Crystal	Case	Functional	Remark	Principal ²⁷Al hyperfine coupling of smallest magnitude [MHz]	Intermediate-magnitude principal value of the ²⁷Al hyperfine tensor [MHz]	²⁷Al principal hyperfine constant Aii (largest in magnitude) [MHz]
sapphire (aluminum oxide)	Si–H defect pair (Si_Al–H_i), charge +1, spin 1/2, about C1 symmetry, nucleus: Al with 6 O at 1.87 to 2.00 Å and 1 H at 1.91 Å, 1.91 Å from the atom with the most spin	HSE06	this charge is never the stable one; the isotropic part lacks core polarization	-19.5	-30.1	-30.2
w-aluminum nitride	substitutional P impurity at the Al site (P_Al), charge -1, spin 1/2, about Cs symmetry, nucleus: Al with 4 N at 1.87 to 1.94 Å, 3.09 Å from the atom with the most spin, mean of 2 alike	HSE06	this charge is never the stable one; the isotropic part lacks core polarization	5.69	6.13	7.98